HSE06 predicts that BeP2 (P21/c) has a shortest center-to-vertex distance in the Be coordination polyhedron of 2.121 Å and a largest Be–ligand distance in the first coordination shell of 2.224 Å.